Simulation summary

DFT-PBEsol gives SiP (I4mm) (on the lattice of GeP) a resistivity ρ at 300 K of 7.8 μΩ-cm. ωB97X predicts that trigonal GaAl2PAs2 (P3m1) ((0001) plane strained biaxially by +2.4%) has a cell volume per atom of 22.8 Å3/atom. rVV10 predicts that SnPtS2Se2 (P-3m1) (-1% biaxial strain in the (0001) plane) has a lowest optical-branch frequency at the BZ center (negative for an imaginary mode) of 29.42 cm-1. MACE-MPA-0 (machine-learned potential) gives cubic TaMnIrAl (F-43m) a cell volume per atom of 14.2 Å3/atom. DFT-PBEsol predicts that rhombohedral Cs2RbRhF6 (R-3) (remark: without LO-TO splitting) has a maximum zone-center phonon frequency (no LO-TO splitting) of 533 cm-1. DFT (r2SCAN) predicts that monoclinic Mg2Si2P3Bi (C2) (remark: doubtful) has an εs of 12.3. BLYP predicts that rhombohedral ordered Ba0.5Sr0.5F (R-3m) ((0001) plane strained biaxially by -1.5%) (remark: without LO-TO splitting) has a maximum zone-center phonon frequency (no LO-TO splitting) of 271 cm-1. EV93 gives Sr2HfZr2O8 (C2/m) an average high-frequency dielectric constant of 3.700 and an orientationally averaged refractive index in the long-wavelength limit of 1.923. PET-OMat-S (machine-learned potential) predicts that MgRuSn (Pmmm) (on the lattice of MgRuGa) has a lowest optical-branch frequency at the BZ center (negative for an imaginary mode) of 113.9 cm-1. rigid-ion Morse (force field) predicts that hexagonal germanium dioxide ((0001) plane strained biaxially by +3%) (remark: doubtful) has a strain energy Es of 5.128 meV/atom and a mean in-plane normal stress in the tension-positive convention of 2.085 GPa. DFT (r2SCAN) predicts that orthorhombic Ru3Cu (Pmmm) has a D_calc of 11.62 g cm⁻³, a nearest-neighbor distance averaged over all atoms of 2.555 Å, an a-axis lattice constant of 2.678 Å, a b of 3.767 Å, a c lattice constant of 5.196 Å and a mean bond length between the Ru site and its 12 nearest neighbours of 2.651 Å. SevenNet-0 (machine-learned potential) predicts that Ca3Al3Si2TaO14 (P321) has a Hill-averaged shear modulus GH of 41.12 GPa, an isotropic Young's modulus in the Voigt–Reuss–Hill (VRH) scheme of 108.5 GPa, a C11 of 144.8 GPa, a C12 of 67.35 GPa, a C13 of 70.58 GPa and a C33 of 207.7 GPa.